r2SCAN with a full core hole gives an O atom (neighbours Ga at 1.84 Å (which has 4 O), Zn at 2.07 Å (5 O), In at 2.14 Å (5 O)) in amorphous oxide with a metal composition of In:Ga:Zn = 10:1:1 (non-defective cell, melt-quench realization 5, spectrum broadened by 1 eV, photon energies calibrated using the experimental ZnO peak) (remark: not checked against measurements; a learned potential made the glass) a peak cross-section of the O K-edge absorption (1st of 3 peaks) of 1.17 Mb, a peak cross-section of the O K-edge absorption (2nd of 3 peaks) of 0.90 Mb and a peak cross-section of the O K-edge absorption (3rd of 3 peaks) of 0.46 Mb.